Computed values

## W3Co2Al3 (P-62m)
PET-OMat-S (machine-learned potential) results
K0: 192 GPa